Computed values

We ran PBE0-D3(BJ) on the gas-phase reaction Ti(NHtBu)(OMe)3 → Ti(OMe)3 + NHtBu (remark: not checked against measurements) and found that its ΔS_rxn at 298 K and 1 bar is 204 J/(mol K).

When the gas-phase silylation reaction MoI4 + SiH2Cl2 → Mo(SiHCl2)I3 + HI is calculated with ωB97X-D3(BJ), the ΔrS(298 K, 1 bar) is -5.0 J/(mol K) and the ΔZPE_rxn is -7.2 kJ mol⁻¹.

We ran ωB97X-D3(BJ) on the gas-phase ligand exchange MnCp2 + AlH3 → MnHCp + AlH2Cp (remark: a ground state's spin is unsure) and found that its ΔrS(298 K, 1 bar) is 18.2 J/(mol K) and its ΔZPE_rxn is 3.9 kJ mol⁻¹.

When the gas-phase oxidative insertion of Rh(Me-amd)(CO)2 into SiH2Cl2 to form RhH(Me-amd)(SiHCl2)(CO)2 (Me-amd: N,N'-dimethylacetamidinate) is calculated with ωB97X-D3(BJ), the ΔrS(298 K, 1 bar) is -173.9 J/(mol K) and the ΔZPE_rxn is 2.9 kJ mol⁻¹.

We ran ωB97X-D3(BJ) on the gas-phase oxidative addition Pt(CH3)2(cod) + GeH4 → PtH(GeH3)(CH3)2(cod) (cod: 1,5-cyclooctadiene) (remark: the path may end in a higher isomer of the product) and found that its ΔrS(298 K, 1 bar) is -158.6 J/(mol K) and its ΔZPE_rxn is 14.4 kJ mol⁻¹.

We ran ωB97X-D3(BJ) on the gas-phase abstraction Ru(Me-amd)2(CO)2 + OH → Ru(CH3NC(CH2)NCH3)(Me-amd)(CO)2 + H2O (Me-amd: N,N'-dimethylacetamidinate) and found that its ΔrS(298 K, 1 bar) is 4.3 J/(mol K) and its ΔZPE_rxn is -2.0 kJ mol⁻¹.

When the metathesis reaction HfF4 + SiCl(CH3)3 → HfClF3 + SiF(CH3)3 in the gas phase is calculated with ωB97X-D3(BJ), the ΔrS(298 K, 1 bar) is 12.7 J/(mol K) and the ΔZPE_rxn is 0.2 kJ mol⁻¹.

We ran ωB97X-D3(BJ) on the gas-phase reaction HfCl2I2 + HI → HfClI3 + HCl and found that its ΔrS(298 K, 1 bar) is -9.7 J/(mol K) and its ΔZPE_rxn is 2.2 kJ mol⁻¹.

When the formation of SiHF2SiHI2 from SiH2I2 and SiF2 via gas-phase insertion is calculated with ωB97X-D3(BJ), the ΔrS(298 K, 1 bar) is -162.3 J/(mol K) and the ΔZPE_rxn is 7.4 kJ mol⁻¹.

We ran ωB97X-D3(BJ) on the protolytic ligand substitution of ZrCl4(g) with HN(CH3)2(g) that produces Zr(N(CH3)2)Cl3(g) and releases HCl(g) and found that its ΔrS(298 K, 1 bar) is -4.2 J/(mol K) and its ΔZPE_rxn is -13.6 kJ mol⁻¹.

When the protolytic ligand substitution of Co(CH2CHCH2)(CO)3(g) with CH3CH(CH3)OH(g) that produces Co(CH3CH(CH3)O)(CO)3(g) and releases CH3CHCH2(g) is calculated with ωB97X-D3(BJ), the ΔrS(298 K, 1 bar) is 44.1 J/(mol K) and the ΔZPE_rxn is -12.3 kJ mol⁻¹.

When the metathesis reaction SiH2ClCH3 + BH3 → SiH3Cl + BH2CH3 in the gas phase is calculated with ωB97X-D3(BJ), the ΔrS(298 K, 1 bar) is 12.5 J/(mol K) and the ΔZPE_rxn is 1.2 kJ mol⁻¹.